BEEF-vdW, on RPBE's structures predicts that the (0001) face of Hf₂Zr₂Hg₂C₃ (R3̄m, #166) has a ΔE_ads of O* (DFT, BEEF-vdW) of 1.48 eV.

BEEF-vdW, on RPBE's structures predicts that the (0001) surface of Pd6Au3In (R-3m) has a ΔE_ads of O* (DFT, BEEF-vdW) of 1.39 eV, an OH adsorption energy (BEEF-vdW) of 0.76 eV and a ΔE_O* − ΔE_OH* (BEEF-vdW) of 0.63 eV.

BEEF-vdW, on RPBE's structures predicts that the (0001) face of KHf₂Ta₆C₄Se₈ (P3̄m1, #164) (slab: large) has a ΔE_ads of O* (DFT, BEEF-vdW) of 2.11 eV.

BEEF-vdW, on RPBE's structures gives the (0001) surface of KTa8C4Se8 (P-3m1) (slab: large) a ΔE_ads of O* (DFT, BEEF-vdW) of 2.09 eV.

BEEF-vdW, on RPBE's structures gives the (001) face of PbLa₂Sb₂Te₂Se (P4/nmm, #129) (slab: large) (remark: relaxed again to a volume 9% larger than its try's) a ΔE_ads of O* (DFT, BEEF-vdW) of 0.38 eV.

BEEF-vdW, on RPBE's structures predicts that the (100) face of Nb₂N₃ (Pnma, #62) (slab: large) has a ΔE_ads of O* (DFT, BEEF-vdW) of 0.50 eV.

BEEF-vdW, on RPBE's structures predicts that the (0001) face of 1T-CrSe₂ (slab: large) has a ΔE_ads of O* (DFT, BEEF-vdW) of 2.37 eV, an OOH adsorption energy (BEEF-vdW) of 4.09 eV and a ΔE_O* − ΔE_OOH* (BEEF-vdW) of -1.73 eV.

BEEF-vdW, on RPBE's structures predicts that the (10-11) surface of Y2Pd6B (R-3m) (slab: large) has a ΔE_ads of O* (DFT, BEEF-vdW) of 0.01 eV.

BEEF-vdW, on RPBE's structures gives the (0001) face of Hf₂CuB₃ (P3̄m1, #164) (slab: large) a ΔE_ads of O* (DFT, BEEF-vdW) of -0.34 eV.

BEEF-vdW, on RPBE's structures gives the (112) face of MgPt₄Sn₇ (I4̄2m, #121) (slab: large) a ΔE_ads of O* (DFT, BEEF-vdW) of 0.47 eV, a CO adsorption energy (BEEF-vdW) of -0.56 eV and a ΔE_O* − ΔE_CO* (BEEF-vdW) of 1.03 eV.

BEEF-vdW, on RPBE's structures gives the (011) face of orthorhombic PtSi (slab: large) a ΔE_ads of O* (DFT, BEEF-vdW) of -0.55 eV, a CO adsorption energy (BEEF-vdW) of -0.49 eV and a ΔE_O* − ΔE_CO* (BEEF-vdW) of -0.05 eV.

BEEF-vdW, on RPBE's structures predicts that the (001) face of NiCu₂AgAuAl₂ (P4/nmm, #129) (slab: large) has a ΔE_ads of O* (DFT, BEEF-vdW) of 1.72 eV.

BEEF-vdW, on RPBE's structures predicts that the (10-11) surface of Ag4MgAl3O8 (R-3m) (slab: large) has a ΔE_ads of O* (DFT, BEEF-vdW) of 3.01 eV, an OOH adsorption energy (BEEF-vdW) of 4.18 eV and a ΔE_O* − ΔE_OOH* (BEEF-vdW) of -1.17 eV.

BEEF-vdW, on RPBE's structures predicts that the (0001) face of RuIrCu₂ (P3̄m1, #164) (slab: large) has a ΔE_ads of O* (DFT, BEEF-vdW) of 0.57 eV, a CO adsorption energy (BEEF-vdW) of -0.65 eV and a ΔE_O* − ΔE_CO* (BEEF-vdW) of 1.22 eV.

BEEF-vdW, on RPBE's structures predicts that the (001) face of Ni₇Pd₅ (C2/m, #12) has a ΔE_ads of O* (DFT, BEEF-vdW) of 0.04 eV, a ΔE_ads of C* (DFT, BEEF-vdW) of 1.86 eV and a difference in adsorption energies ΔE_ads(C) − ΔE_ads(O) at the BEEF-vdW level of 1.82 eV.

BEEF-vdW, on RPBE's structures gives the (011̄2) face of Ag₈ZnGa₇O₁₆ (R3̄m, #166) (slab: large) a ΔE_ads of O* (DFT, BEEF-vdW) of 3.13 eV, an OOH adsorption energy (BEEF-vdW) of 4.12 eV and a ΔE_O* − ΔE_OOH* (BEEF-vdW) of -0.98 eV.